CCSD(T)//ωB97X-D3(BJ) predicts that the reaction CFBr(g) → CF(g) + Br(g) (remark: not checked against measurements) has a bond dissociation energy D_0 of 2.65 eV. vdW-DF2 gives SiMe3F adsorbed on bare NiAl(110) (non-dissociative adsorption, θ = 1.08 nm⁻²) (remark: the same calculation in r2SCAN+rVV10 missed its lab check) an Ead (negative values indicate attraction to the surface) of -0.36 eV. rev-vdW-DF2//r²SCAN+rVV10 gives the reaction Hf(PMe3)2* + 4 F* → Hf vacancy + HfF4(PMe3)2(g) at a top Hf atom (originally bonded to 5 F and 1 O) on amorphous HfO2 with 6.7 F per nm² (1.19 nm² cell) (remark: not checked against measurements; a state may be metastable; crowded by its periodic images; one patch of a glass that a learned potential made; the surface is metastable, as it has a lower form) an E_des of the etch product of 3.33 eV. CCSD(T)//PBE0-D3(BJ) predicts that the gas-phase reaction Sb(OtBu)3 + H2O → Sb(OH)(OtBu)2 + tBuOH (remark: not checked against measurements) has a ΔH_298K for the reaction of 6.3 kJ/mol.